Q: What does r²SCAN give for Y4Ga2Te (I-42d, #122)?
A: The absorptance averaged over the solar spectrum in the opaque limit is 50 %, the light transmittance τv of a 10 nm layer is 37 %, the bandwidth of hyperbolic dispersion is 0.00 eV and the interband ε2 averaged over 800–2500 nm is 33.

Task: estimate the r²SCAN result for Sr3TcN3 (R-3, #148).
Answer: absorptance averaged over the solar spectrum in the opaque limit 71 %, light transmittance τv of a 10 nm layer 67 %, bandwidth of hyperbolic dispersion 0.00 eV and interband ε2 averaged over 800–2500 nm 9.7

Q: What does r²SCAN give for Ge2SbO6 (C2/c, #15)?
A: The absorptance averaged over the solar spectrum in the opaque limit is 85 %, the light transmittance τv of a 10 nm layer is 97 %, the bandwidth of hyperbolic dispersion is 0.58 eV and the interband ε2 averaged over 800–2500 nm is 1.9.

Q: What does r²SCAN give for Cu2BeGeSe4 (I-42m, #121)?
A: The absorptance averaged over the solar spectrum in the opaque limit is 72 %, the light transmittance τv of a 10 nm layer is 60 %, the bandwidth of hyperbolic dispersion is 0.00 eV and the interband ε2 averaged over 800–2500 nm is 4.1.

Q: What does r²SCAN+rVV10 give for Ag2GeTe3 (Imm2, #44)?
A: The absorptance averaged over the solar spectrum in the opaque limit is 68 %, the light transmittance τv of a 10 nm layer is 55 %, the bandwidth of hyperbolic dispersion is 0.00 eV and the interband ε2 averaged over 800–2500 nm is 8.0.

Task: estimate the r²SCAN result for Hf2ZrNi4P4 (Pm, #6).
Answer: absorptance averaged over the solar spectrum in the opaque limit 49 %, light transmittance τv of a 10 nm layer 23 %, bandwidth of hyperbolic dispersion 0.00 eV and interband ε2 averaged over 800–2500 nm 28

Task: estimate the r²SCAN result for GeIrO4 (Cmmm, #65).
Answer: absorptance averaged over the solar spectrum in the opaque limit 78 %, light transmittance τv of a 10 nm layer 90 % and interband ε2 averaged over 800–2500 nm 7.5

Q: What does r²SCAN give for AgCu2SbS4 (I-42m, #121)?
A: The absorptance averaged over the solar spectrum in the opaque limit is 69 %, the light transmittance τv of a 10 nm layer is 59 %, the bandwidth of hyperbolic dispersion is 0.00 eV and the interband ε2 averaged over 800–2500 nm is 8.3.

Q: What does r²SCAN+rVV10 give for Rb2Tl2Te3 (C2/m, #12)?
A: The absorptance averaged over the solar spectrum in the opaque limit is 65 %, the light transmittance τv of a 10 nm layer is 68 %, the bandwidth of hyperbolic dispersion is 0.66 eV and the interband ε2 averaged over 800–2500 nm is 11.

Q: What does r²SCAN give for YPdSb (P63mc, #186)?
A: The absorptance averaged over the solar spectrum in the opaque limit is 56 %, the light transmittance τv of a 10 nm layer is 23 %, the bandwidth of hyperbolic dispersion is 0.00 eV and the interband ε2 averaged over 800–2500 nm is 11.

Q: What does r²SCAN+rVV10 give for SeBr2Cl3F6 (C2/m, #12)?
A: The absorptance averaged over the solar spectrum in the opaque limit is 69 %, the light transmittance τv of a 10 nm layer is 79 %, the bandwidth of hyperbolic dispersion is 0.77 eV and the interband ε2 averaged over 800–2500 nm is 2.4.

Q: What does r²SCAN give for ZrNiAs (P63/mmc, #194)?
A: The absorptance averaged over the solar spectrum in the opaque limit is 48 %, the light transmittance τv of a 10 nm layer is 23 %, the bandwidth of hyperbolic dispersion is 0.00 eV and the interband ε2 averaged over 800–2500 nm is 37.